First-principles data

Within r²SCAN, a neutral Ni-on-Al antisite (NiAl) in Al6Ni (R-3) (63-atom host supercell) is found to have a mean outward shift of the defect site's first shell of neighbours of -0.068 Å and a largest shift of a host atom of 0.182 Å.
Cl substituting for Se (site 4 of 5) in CdHg3ZnSe5 (Imm2) (1 in 15) was studied in HSE06 (remark: doubtful: it includes the strain energy of another functional's geometry), where its substitution energy equals 0.24 eV.
Ga substituting for Ge (GaGe) (site 2 of 2) in ZnBeGe2N4 (I-4) (1/10 substitution) was studied in PBEsol+D3 (remark: doubtful: it includes the strain energy of another functional's geometry), where its substitution energy equals 1.33 eV.
Within PBEsol, the (110) surface plane of GaCu2Mn (Fm-3m) (8.3 Å slab) is found to have a density of states within about 0.2 eV of the Fermi level of 0.456 states/eV per atom and a largest spin moment on one atom of 3.803 μB.
Within LDA+U+SOC, the (10-10) surface plane of NiCsI3 (P63/mmc) (6.8 Å slab) (remark: not the ground state) is found to have a magnetic moment of 0.40 μB per atom.
Within HSE12s, Ir5Ta (Cmmm) is found to have a computed band gap of 0.00 eV.
A neutral Cs vacancy in CsCrSe2 (R-3m) (52-atom cell) was studied in HSE06, where its computed widest gap near the Fermi level equals 1.502 eV, its net spin moment of the cell equals 38 μB and its largest spin moment on one atom equals 3.281 μB.
Within r²SCAN, Sn2RhLa6 (P-62m) is found to have a volume of 31.5 Å³ per atom.
A neutral Bi-on-Au antisite (BiAu) in BiAuCs2 (Cmcm) (32-atom host supercell) was studied in HSE06, where its computed widest gap near the Fermi level equals 0.884 eV and its computed gap between filled and empty levels equals 0.884 eV.
A neutral Bi vacancy (VBi) in BiNaK2 (P63/mmc) (32-atom cell, μi = μi(pure element)) was studied in PBEsol, where its formation energy equals 2.53 eV.
Within PBEsol, the (001) surface plane of Ni3Ti2 (Cmcm) (4.3 Å slab) is found to have a surface energy of 2.03 J/m².
Within PBEsol, Sn substituting for Al in CuZn2AlTe4 (I-42m) (1 in 5) is found to have a computed widest gap near the Fermi level of 0.494 eV and a computed gap between filled and empty levels of 0.000 eV.
A neutral Te-on-Li antisite (TeLi) in NbLiTe2 (P63/mmc) (32-atom host supercell) was studied in MS0 (remark: doubtful), where its net spin moment of the cell equals 1.003 μB and its largest spin moment on one atom equals 0.217 μB.
Zn substituting for Cu in Ca4Cu (P-421c) (12.5% Zn) was studied in PBEsol, where its lattice constant a equals 6.732 Å, its lattice constant c equals 7.250 Å, its mean distance from the doped site to its 8 nearest neighbours equals 3.169 Å and its change in volume per atom equals 0.539 %.
The (001) surface plane of TlCsF2 (C2/m) (10.8 Å slab) was studied in LDA, where its ionization energy equals 5.71 eV.
Within PBEsol, the (010) surface plane of NiCoRu (Pmm2) (12.5 Å slab) is found to have a magnetic moment of 0.59 μB per atom.